DFT results

1. extra Ga atom at an interstitial site near the amorphous HfO2/amorphous In3GaZn2O8 interface, 0.6 Å into the amorphous In3GaZn2O8 from interface 2, bonded to 6 O at charge +3: r2SCAN (remark: one site in one model; shallow levels aren't counted; includes a wider rearrangement of the stack) charge state stable throughout the band gap of amorphous In3GaZn2O8 3 e